DFT results

With LAK on r2SCAN geometries, we obtain for an O atom (bonded to 1 In and 2 Ga at 1.79 to 2.26 Å) in low-density a-InGaZnO<sub>4</sub> model with ρ = 5.24 g·cm⁻³ (no defects, quench #3) (remark: such values missed their lab check; a learned potential made the glass) a quadrupole coupling C_Q of ¹⁷O of -5.07 MHz.